Simulation summary

[r²SCAN+rVV10] a-Si0.79Al0.21O1.219N0.451 (remark: a learned potential made the glass): specific heat capacity in the harmonic approximation at 500 K = 0.973 J/(g K), specific heat capacity in the harmonic approximation at 600 K = 1.04 J/(g K)
[r2SCAN] amorphous Nb2O5, interstitial Ag, mean over sites, Fermi level at the valence band's top, against fcc Ag (remark: the same calculation in HSE06 failed its lab check; a learned potential made the glass): formation energy E^f[X^q] at q = +3 = -3.15 eV, formation energy E^f[X^q] at q = +2 = -2.35 eV, formation energy E^f[X^q] at q = +1 = -1.73 eV, formation energy E^f[X^q] at q = 0 = 1.40 eV
[r²SCAN+rVV10] a-Ge43Te21Se36 (remark: a learned potential made the glass): gravimetric density = 4.925 g/cc, E-modulus = 23.733 GPa, average number of nearest neighbors per atom = 2.810, avg. bond length = 2.529 Å, formation energy relative to the pure elements = -0.084 eV atom⁻¹
[r²SCAN+rVV10] a-Ge43As17Se40 (remark: a learned potential made the glass; its conductivities tend to be high): Cahill–Pohl κ_min at 300 K = 0.37 W/(m·K), glass-limit thermal conductivity from Cahill's formula for T ≫ ΘD = 0.38 W/(m·K), longitudinal sound speed cL = 2.89 km/s, transverse sound velocity vt = 1.61 km/s
[r²SCAN+rVV10] a-(B2O3)0.438(P2O5)0.215(SiO2)0.347 (remark: a learned potential made the glass): high-frequency dielectric constant = 2.27, static dielectric constant = 4.21
[HSE06] amorphous HfO2, V on Hf's site, mean over sites (remark: this method failed its lab check; a learned potential made the glass): trap level Et − Ev (0/+1) = 1.80 eV, trap depth Ec − Et (0/+1) = 3.82 eV, trap level Et − Ev (-1/0) = 2.74 eV, trap depth Ec − Et (-1/0) = 2.88 eV, trap level Et − Ev (-2/-1) = 4.39 eV, trap depth Ec − Et (-2/-1) = 1.23 eV
[r²SCAN+rVV10] amorphous Al79B21 oxide (remark: a learned potential made the glass): Cahill–Pohl κ_min at 300 K = 1.4 W/(m·K), glass-limit thermal conductivity from Cahill's formula for T ≫ ΘD = 1.9 W/(m·K), longitudinal sound speed cL = 7.88 km/s, transverse sound velocity vt = 4.38 km/s
[r²SCAN+rVV10] a-(SiO2)0.667(Al2O3)0.193(B2O3)0.14 (remark: a learned potential made the glass; this method failed its lab check; its conductivities tend to be low): Allen–Feldman thermal conductivity κAF at T = 600 K = 0.974 W/(m·K)
[r²SCAN+rVV10] a-(Ga2O3)0.274(GeO2)0.382(ZnO)0.344 (remark: a learned potential made the glass; this method failed its lab check; its conductivities tend to be low): Allen–Feldman thermal conductivity κAF at T = 600 K = 0.881 W/(m·K)
[r²SCAN+rVV10] a-Si0.7Ca0.24B0.06O1.346N0.256 (remark: a learned potential made the glass): high-frequency dielectric constant = 2.59, static dielectric constant = 6.57
[r²SCAN+rVV10] a-(ZrO2)0.41(SiO2)0.33(HfO2)0.26 (remark: a learned potential made the glass; this method failed its lab check; its conductivities tend to be low): Allen-Feldman thermal conductivity at 300 K = 0.753 W/(m·K), 300 K thermal diffusivity = 0.338 mm²/s
[r²SCAN+rVV10] a-Si0.82Al0.18O0.456N0.969 (remark: a learned potential made the glass; this method failed its lab check; its conductivities tend to be low): Allen–Feldman thermal conductivity κAF at T = 100 K = 0.484 W/(m·K), Allen–Feldman thermal conductivity κAF at T = 150 K = 0.775 W/(m·K), Allen–Feldman thermal conductivity κAF at T = 200 K = 1.00 W/(m·K), Allen–Feldman thermal conductivity κAF at T = 250 K = 1.17 W/(m·K), Allen–Feldman thermal conductivity κAF at T = 400 K = 1.47 W/(m·K), Allen–Feldman thermal conductivity κAF at T = 500 K = 1.57 W/(m·K)
[r²SCAN+rVV10] a-(Al2O3)0.496(SiO2)0.374(Y2O3)0.13 (remark: a learned potential made the glass; this method failed its lab check; its conductivities tend to be low): Allen-Feldman thermal conductivity at 300 K = 1.04 W/(m·K), 300 K thermal diffusivity = 0.470 mm²/s
[r2SCAN] Ti63W23B14 metallic glass (remark: a learned potential made the glass; some cells are partly ordered): specific mass = 8.02 g/cc
[HSE06] a-Hf18.18Si18.18N18.18O45.45 (at.%), fluorine on the oxygen site, mean over sites (remark: this method failed its lab check in oxides; a learned potential made the glass; the carrier often lies away from the defect): trap level Et − Ev (0/+1) = 3.70 eV, trap depth Ec − Et (0/+1) = 0.68 eV
[r²SCAN+rVV10] a-B47N41H12 (at.%, ρ = 2.816 g/cm³) (remark: a learned potential made the glass; the glass is under strong stress; this method failed its lab check; its conductivities tend to be low): Allen-Feldman thermal conductivity at 300 K = 1.89 W/(m·K), 300 K thermal diffusivity = 0.799 mm²/s